monoclinic HfO$_{2}$, Ta–Y defect pair (Ta$_{Hf}$–Y$_{Hf}$), in its lowest form at each charge by DD-r2SCAN (remark: its two charges lie on unlike sites or axes; not checked against measurements) => charge-state transition level (0/−1) referenced to the VBM 5.22 eV, pressure coefficient of ε(0/-1) − E$_{V}$ 20 meV/GPa, pressure coefficient of the (0/-1) transition level relative to the conduction band, as depth below the CBM -12 meV/GPa